{"compound": "Zr2Cd intermetallic", "space_group": "I4/mmm", "method": "r2SCAN", "ratio of the second-largest to the largest principal plasma energy": 1, "solar absorptance α_s (flat surface) [%]": 40, "T_vis (daylight, 10 nm thick film) [%]": 23, "plasmonic quality factor −ε_1/ε_2 at 350 nm": 0.18, "reflectance at 350 nm [%]": 50, "reflectance contrast between polarisations at 350 nm [points]": 24}